Relaxed structures from a DFT study of these cases:
- dicobalt hexacarbonyl tert-butylacetylene adsorbed on bare Co(0001)
- the reaction CCTBA → Co2(CO)5(C6H10)* + CO* (CCTBA = dicobalt hexacarbonyl tert-butylacetylene) on bare Co(0001)
- the reaction CCTBA → C12H9Co2O6* + H* (by C-H scission; CCTBA = dicobalt hexacarbonyl tert-butylacetylene) on bare Co(0001)

They can include metastable forms and reference structures, such as a clean host or a free molecule. Learned potentials proposed many of the starting structures, and made any amorphous part.

A slab (C12Co114H10O6, net moment 199 μB), relaxed in r2SCAN+rVV10 with the first 56 atoms held:
142
Lattice="13.0347 0 0 -6.5174 11.2884 0 0 0 27.5" pbc="T T F"
Co 3.724 0.538 6
Co 10.242 0.538 6
Co -0.466 1.344 6
Co 6.052 1.344 6
Co 1.862 2.15 6
Co 8.38 2.15 6
Co 4.19 2.956 6
Co 10.707 2.956 6
Co 0 3.763 6
Co 6.517 3.763 6
Co 2.328 4.569 6
Co 8.845 4.569 6
Co -1.862 5.375 6
Co 4.655 5.375 6
Co 0.466 6.182 6
Co 6.983 6.182 6
Co -3.724 6.988 6
Co 2.793 6.988 6
Co -1.397 7.794 6
Co 5.121 7.794 6
Co 0.931 8.601 6
Co 7.448 8.601 6
Co -3.259 9.407 6
Co 3.259 9.407 6
Co -0.931 10.213 6
Co 5.586 10.213 6
Co -5.121 11.02 6
Co 1.397 11.02 6
Co 5.121 0.269 8.001
Co 11.638 0.269 8.001
Co 0.931 1.075 8.001
Co 7.448 1.075 8.001
Co 3.259 1.881 8.001
Co 9.776 1.881 8.001
Co -0.931 2.688 8.001
Co 5.586 2.688 8.001
Co 1.397 3.494 8.001
Co 7.914 3.494 8.001
Co 3.724 4.3 8.001
Co 10.242 4.3 8.001
Co -0.466 5.107 8.001
Co 6.052 5.107 8.001
Co 1.862 5.913 8.001
Co 8.38 5.913 8.001
Co -2.328 6.719 8.001
Co 4.19 6.719 8.001
Co 0 7.526 8.001
Co 6.517 7.526 8.001
Co -4.19 8.332 8.001
Co 2.328 8.332 8.001
Co -1.862 9.138 8.001
Co 4.655 9.138 8.001
Co 0.466 9.945 8.001
Co 6.983 9.945 8.001
Co -3.724 10.751 8.001
Co 2.793 10.751 8.001
Co 3.726 0.536 10.037
Co 6.052 1.353 10.049
Co 1.854 2.138 10.047
Co 8.382 2.152 10.046
Co 10.703 2.963 10.044
Co -0.005 3.754 10.04
Co 0.454 6.174 10.036
Co 6.984 6.182 10.008
Co -1.404 7.79 10.047
Co 0.93 8.601 10.048
Co -0.935 10.214 10.046
Co 10.269 0.527 10.098
Co -0.475 1.317 10.092
Co 4.19 2.972 10.066
Co 6.513 3.781 10.07
Co 2.343 4.559 10.055
Co 8.842 4.573 10.055
Co -1.869 5.377 10.053
Co 4.655 5.375 10.097
Co -3.734 6.998 10.052
Co 2.783 6.988 10.058
Co 5.101 7.81 10.054
Co 7.467 8.623 10.067
Co -3.26 9.393 10.073
Co 3.262 9.404 10.114
Co -5.137 11.016 10.077
Co 1.41 11.023 10.056
Co 5.576 10.193 10.171
Co 3.282 1.884 11.943
Co 1.384 3.496 11.946
Co 1.817 5.876 11.939
Co -0.038 7.513 11.949
Co 6.537 7.506 11.907
Co 5.126 0.28 11.97
Co 0.963 1.113 12.018
Co 7.441 1.106 11.963
Co 9.789 1.912 11.967
Co -0.949 2.684 11.964
Co 5.614 2.702 11.969
Co 7.908 3.51 11.97
Co 10.248 4.297 11.977
Co -0.48 5.098 11.962
Co 8.395 5.89 11.981
Co -2.32 6.715 11.998
Co 4.159 6.722 12.029
Co 2.241 8.301 12.013
Co -1.853 9.141 11.973
Co 0.443 9.955 11.951
Co -3.671 10.737 11.954
Co 2.747 10.798 12.021
Co 3.715 4.277 12.081
Co 6.084 5.166 12.076
Co -4.183 8.323 12.13
Co 11.66 0.247 12.225
Co 4.597 9.089 12.215
Co 7.082 9.966 12.16
H -3.648 6.91 13.029
C 7.029 8.46 13.453
C 4.892 5.483 13.562
C 3.607 7.9 13.582
C 4.094 10.603 13.605
C 0.393 0.009 13.66
O 4.199 4.63 14.116
Co 5.295 7.307 14.111
O 2.532 8.078 14.126
O 3.015 10.837 14.128
O 1.039 0.899 14.178
Co 5.771 9.983 14.247
H -3.408 8.604 14.741
C 6.893 8.385 14.791
H 8.528 6.287 14.995
H -4.131 10.016 15.533
C -3.905 8.954 15.65
C 4.802 6.93 15.739
C 7.852 8.145 15.934
C 5.403 10.59 15.851
C 8.19 6.645 15.97
H 7.325 6.051 16.27
H -3.209 8.84 16.483
H 8.991 6.474 16.693
O 4.412 6.659 16.778
O 5.106 11.06 16.848
C 7.305 8.574 17.295
H 7.253 9.659 17.374
H 6.317 8.162 17.496
H 7.98 8.219 18.075

A slab (C12Co114H10O6, net moment 199.4 μB), relaxed in r2SCAN+rVV10 with the first 56 atoms held:
142
Lattice="13.0347 0 0 -6.5174 11.2884 0 0 0 27.5" pbc="T T F"
Co 3.724 0.537 6
Co 10.242 0.537 6
Co -0.466 1.344 6
Co 6.052 1.344 6
Co 1.862 2.15 6
Co 8.38 2.15 6
Co 4.19 2.957 6
Co 10.707 2.957 6
Co 0 3.763 6
Co 6.517 3.763 6
Co 2.328 4.569 6
Co 8.845 4.569 6
Co -1.862 5.375 6
Co 4.655 5.375 6
Co 0.465 6.182 6
Co 6.983 6.182 6
Co -3.724 6.988 6
Co 2.793 6.988 6
Co -1.397 7.794 6
Co 5.121 7.794 6
Co 0.931 8.601 6
Co 7.448 8.601 6
Co -3.259 9.407 6
Co 3.259 9.407 6
Co -0.931 10.213 6
Co 5.586 10.213 6
Co -5.121 11.02 6
Co 1.397 11.02 6
Co 5.121 0.269 8.001
Co 11.638 0.269 8.001
Co 0.931 1.075 8.001
Co 7.448 1.075 8.001
Co 3.259 1.881 8.001
Co 9.776 1.881 8.001
Co -0.931 2.688 8.001
Co 5.586 2.688 8.001
Co 1.397 3.494 8.001
Co 7.914 3.494 8.001
Co 3.724 4.3 8.001
Co 10.242 4.3 8.001
Co -0.465 5.107 8.001
Co 6.052 5.107 8.001
Co 1.862 5.913 8.001
Co 8.38 5.913 8.001
Co -2.328 6.719 8.001
Co 4.19 6.719 8.001
Co 0 7.526 8.001
Co 6.517 7.526 8.001
Co -4.19 8.332 8.001
Co 2.328 8.332 8.001
Co -1.862 9.138 8.001
Co 4.655 9.138 8.001
Co 0.466 9.945 8.001
Co 6.983 9.945 8.001
Co -3.724 10.751 8.001
Co 2.793 10.751 8.001
Co 3.716 0.532 10.04
Co -0.475 1.352 10.042
Co 6.043 1.354 10.044
Co 1.852 2.15 10.045
Co 6.962 6.186 10.029
Co 2.803 6.988 10.05
Co -1.388 7.808 10.041
Co 0.947 8.598 10.037
Co 3.276 9.413 10.049
Co -5.13 11.016 10.046
Co 1.404 11.011 10.03
Co 10.24 0.556 10.061
Co 8.375 2.145 10.054
Co 4.191 2.953 10.058
Co 10.683 2.989 10.112
Co -0.002 3.772 10.056
Co 6.512 3.769 10.104
Co 2.338 4.571 10.051
Co 8.846 4.556 10.07
Co -1.876 5.359 10.1
Co 4.677 5.373 10.074
Co 0.459 6.166 10.06
Co -3.723 6.984 10.051
Co 5.128 7.804 10.053
Co 7.46 8.599 10.067
Co -3.261 9.387 10.1
Co -0.935 10.203 10.057
Co 5.592 10.215 10.081
Co 5.101 0.263 11.944
Co 7.423 1.026 11.93
Co 8.295 5.91 11.921
Co 0.063 7.532 11.936
Co 2.802 10.734 11.948
Co 11.636 0.298 12.021
Co 0.917 1.077 11.957
Co 3.227 1.866 11.953
Co 9.788 1.874 12.027
Co 5.531 2.65 12.026
Co -0.933 2.71 11.958
Co 7.886 3.418 12.034
Co 1.403 3.497 11.962
Co 3.724 4.318 11.963
Co 1.893 5.921 11.97
Co 4.213 6.716 11.973
Co -2.248 6.767 11.987
Co 6.508 7.546 11.971
Co 2.355 8.333 11.967
Co -1.83 9.179 12.044
Co 0.486 9.938 11.955
Co -3.769 10.762 11.966
Co -0.448 5.1 12.05
Co 6.078 5.117 12.15
Co -4.196 8.311 12.115
Co 4.649 9.134 12.062
Co 6.997 9.932 12.078
Co 10.137 4.371 12.364
C 5.617 10.215 13.404
C 9.248 3.161 13.621
C 6.303 3.887 13.594
C -1.874 5.455 13.58
C -2.902 8.168 13.573
Co -3.528 6.447 13.881
O 5.519 3.067 14.073
O 9.668 2.164 14.187
Co 7.999 4.481 14.206
O -2.203 8.957 14.181
O -0.905 5.293 14.289
H 6.1 7.609 14.628
O 5.499 10.355 14.571
H -5.031 9.301 14.931
C 9.21 5.546 15.539
C 8.506 6.65 15.453
C 7.644 3.642 15.705
C 6.173 7.377 15.694
H 5.841 6.347 15.839
C -4.987 9.028 15.988
H 9.816 4.995 16.244
C 7.611 7.576 16.198
H 5.503 8.048 16.235
H -3.966 9.185 16.339
H 7.377 9.692 16.534
O 7.433 3.091 16.682
C 7.688 7.211 17.69
H 7.371 6.179 17.855
H 8.705 7.327 18.067
H 7.032 7.87 18.261
